Calculated properties

When NiAlO2 [C2/m] is calculated with r2SCAN, the bulk modulus B is 181 GPa.

We ran r2SCAN on BeAl4S7 [Cc, No. 9] and found that its bulk modulus B is 46 GPa.

We ran r2SCAN+U on delafossite CuCoO2 and found that its bulk modulus B is 201 GPa.

When Fe4NiRh [P3m1, No. 156] is calculated with r2SCAN, the bulk modulus B is 190 GPa.

When SiAs3 [R-3m, No. 166] is calculated with r2SCAN, the bulk modulus B is 23 GPa.

When Ag2BeSiO4 [I-4, No. 82] is calculated with PBEsol, the bulk modulus B is 141 GPa.

When Si2TeS [Cc] is calculated with r2SCAN+rVV10, the bulk modulus B is 27 GPa.

When ScZr4Ru3 [P4/mmm] is calculated with PBEsol, the bulk modulus B is 135 GPa.